Computed values

crystal	symmetry	theory	long-wavelength index of refraction	ε∞	n at 589 nm	birefringence in the long-wavelength limit	birefringence (λ = 589 nm)	constringence
Ti3GeO8	C222, no. 21	r²SCAN shifted to the HSE06 gap	2.20	4.83	2.28	0.012	0.010	21